MgCrSe₂ [P4/mmm, tetragonal] (600 K) was studied in r2SCAN meta-GGA, where its cubic-to-harmonic force ratio in percent at classical thermal displacements equals 30, its percentage contribution of four-phonon processes to the scattering of heat-carrying phonons equals 22 and its Wigner coherence term as a percentage of total κ_L equals 5.
Within r2SCAN meta-GGA, NdEr₃S₆ [P2₁/m, monoclinic] (600 K) is found to have a cubic-to-harmonic force ratio in percent at classical thermal displacements of 24, a percentage contribution of four-phonon processes to the scattering of heat-carrying phonons of 8 and a Wigner coherence term as a percentage of total κ_L of 14.
BaAsF [Cmcm] (at 300 K) was studied in r2SCAN+rVV10, where its cubic-to-harmonic force ratio in percent at classical thermal displacements equals 26, its percentage contribution of four-phonon processes to the scattering of heat-carrying phonons equals 12 and its Wigner coherence term as a percentage of total κ_L equals 3.
Within r2SCAN meta-GGA, Dy₂SnS₅ [Pbam, orthorhombic] (600 K) is found to have a cubic-to-harmonic force ratio in percent at classical thermal displacements of 23, a percentage contribution of four-phonon processes to the scattering of heat-carrying phonons of 9 and a Wigner coherence term as a percentage of total κ_L of 14.
Within r2SCAN+U, pyr-FeF₃ (300 K) is found to have a cubic-to-harmonic force ratio in percent at classical thermal displacements of 19, a percentage contribution of four-phonon processes to the scattering of heat-carrying phonons of 10 and a Wigner coherence term as a percentage of total κ_L of 12.
Within r2SCAN meta-GGA, La₂WN₄ [Fddd, orthorhombic] (600 K) is found to have a cubic-to-harmonic force ratio in percent at classical thermal displacements of 19, a percentage contribution of four-phonon processes to the scattering of heat-carrying phonons of 7 and a Wigner coherence term as a percentage of total κ_L of 13.
Within r2SCAN+rVV10, CuInTe₂ [Pmn2₁, orthorhombic] (300 K) is found to have a cubic-to-harmonic force ratio in percent at classical thermal displacements of 23, a percentage contribution of four-phonon processes to the scattering of heat-carrying phonons of 16 and a Wigner coherence term as a percentage of total κ_L of 1.
Ca₂LaInSe₄ [P2/m, monoclinic] (300 K) was studied in r2SCAN+rVV10 (remark: These force constants put the top of the spectrum at 230 cm⁻¹, where frozen waves give 243, so the fit is doubtful), where its cubic-to-harmonic force ratio in percent at classical thermal displacements equals 21, its percentage contribution of four-phonon processes to the scattering of heat-carrying phonons equals 11 and its Wigner coherence term as a percentage of total κ_L equals 8.
AuF [P21/m] (at 600 K) was studied in r2SCAN+rVV10, where its cubic-to-harmonic force ratio in percent at classical thermal displacements equals 26, its percentage contribution of four-phonon processes to the scattering of heat-carrying phonons equals 27 and its Wigner coherence term as a percentage of total κ_L equals 4.
Within r2SCAN meta-GGA, monoclinic Cu2SiS3 [Cc] (at 300 K) is found to have a cubic-to-harmonic force ratio in percent at classical thermal displacements of 21, a percentage contribution of four-phonon processes to the scattering of heat-carrying phonons of 11 and a Wigner coherence term as a percentage of total κ_L of 4.
CuCo₄InSe₈ [F4̄3m, cubic] (600 K) was studied in r2SCAN meta-GGA, where its cubic-to-harmonic force ratio in percent at classical thermal displacements equals 21, its percentage contribution of four-phonon processes to the scattering of heat-carrying phonons equals 9 and its Wigner coherence term as a percentage of total κ_L equals 6.
PdGaTeO₆ [C2/c, monoclinic] (600 K) was studied in r2SCAN meta-GGA, where its cubic-to-harmonic force ratio in percent at classical thermal displacements equals 20, its percentage contribution of four-phonon processes to the scattering of heat-carrying phonons equals 6 and its Wigner coherence term as a percentage of total κ_L equals 8.